Calculations on a surface Hf atom (bonded to 5 O, and to 2 F of the adsorbate; 1.1 Å below the adsorbate-free surface's top heavy atom) beside reacted NF3 (split into N (on O) and 3 × F (on Hf)) on bare (001) surface of monoclinic HfO2 (0.95 nm⁻² coverage) with r2SCAN ΔSCF on r2SCAN+rVV10 geometries (remark: its lab check passed, but had no case like this; the surface is metastable, as it has a lower form; other products may be lower; less sure for a transition metal in a compound) yield an E_B(Hf 4f7/2) − E_B(substrate Hf 4f7/2) of 0.43 eV, an initial-state part of BE(Hf 4f7/2) − BE(substrate Hf 4f7/2) of 0.17 eV and a final-state component of the Hf 4f7/2 CLS (referenced to the substrate line) of 0.26 eV.